Computed values

PET-OMat-S (machine-learned potential) predicts that orthorhombic Ag2CuSn (Pmmn) has a formation energy per atom of 0.0 eV/atom.